Computed values

Calculations on a (001)-oriented orthorhombic cesium bromodiiodide surface (Pnma) (14.5 Å film) with HSE06 yield a theoretical band gap of 3.1 eV.